First-principles data

## aqueous [Ru(C2H8N2)(OH)(H2O)3]⁺, octahedral, singlet, ligand bound by 2 amine N; ligand, in any protonation state: ethylenediamine
ωB97M-V/SMD//B3LYP-D4 with no outer waters results
IAO charge on Ru: 0.79 e
intrinsic atomic orbital charge on the ethylenediamine ligand: 0.51 e
average H2O ligand charge (IAO): 0.13 e
IAO charge on the hydroxide ligand: -0.69 e
max q_IAO(H): 0.429 e